Simulation summary

r2SCAN meta-GGA run on a-GaZnO (Ga:Zn = 5:1), Ga atom (bonded to 4 O; 3.38 Å from the defect) at an O vacancy (charge +2; the missing O was bonded to 3 Ga; nearest metals Ga at 1.7 Å, Ga at 2.4 Å, Ga at 2.7 Å, Ga at 2.9 Å and Ga at 3.2 Å) (remark: not checked against measurements; a learned potential made the glass; without the cell's charged background, about 0.2 eV higher per unit of positive charge; with the core hole its sign may differ) finished: initial-state Ga 1s core-level binding energy shift relative to the Ga average in the defect-free film = 0.14 eV, initial-state ΔBE(Ga 1s) vs. the same atom without the defect = 0.11 eV